Calculated properties

At the SevenNet-l3i5 (machine-learned potential) level, Zn2Hg2Se3Te [P3m1, no. 156] shows a V/N of 28.7 Å³ per atom.
According to DFT-PBEsol, Mg2RhIn3 [R-3m, no. 166] has a Debye temperature (elastic) of 242.3 K.